At the r²SCAN+rVV10 shifted to the HSE06 gap level, CsRb₂TlCl₆ (R3̄) shows a refractive index in the long-wavelength limit of 1.67, a high-frequency dielectric constant ε_∞ of 2.79, a real part of the complex refractive index at 589 nm of 1.71, an optical birefringence (λ → ∞) of 0.009, a Δn at 589 nm of 0.009 and a V-number of 24. According to hybrid DFT (HSE06), SnIBr (P3m1) has a computed smallest valence-to-conduction band separation at the same k-point of 2.58 eV, a computed band gap in the presence of spin-orbit coupling of 2.41 eV and a computed minimum direct band gap with spin-orbit coupling of 2.41 eV. At the DFT (r2SCAN) level, Sr₃Ni₄Ir₂As₆ (Immm) shows a V/N of 19.1 Å³/atom. According to DFT (r2SCAN), TlAgO₂ (R3̄m) has a Pugh's ductility index (B/G) of 5.98, a longitudinal acoustic velocity of 3.82 km s⁻¹, a shear wave velocity of 1.41 km s⁻¹, an average sound velocity of 1.60 km s⁻¹, a Debye temperature of 189 K and a minimal lattice thermal conductivity (k_min) of 0.58 W/(m·K).